Simulation summary

gas-phase reaction CoCp2 + SiF(OSiH3)3 → CoCpF + Si(OSiH3)3(cyclo[CHCHCHCHCH]), second reactant: a molecular model of a fluoride; surface modeled: silica by ωB97X-D3(BJ) => d(Co–F) of the new bond in the first product 1.79 Å, Co–F Mayer bond order in the first product (new bond) 0.82, charge on Co in the first product from Hirshfeld population analysis 0.40 e, length of the newly formed Si–C bond in the second product 1.87 Å, Mayer bond order (MBO) of the newly formed Si–C bond in the second product 0.98, Hirshfeld charge of the reaction-site Si atom in the second product 0.56 e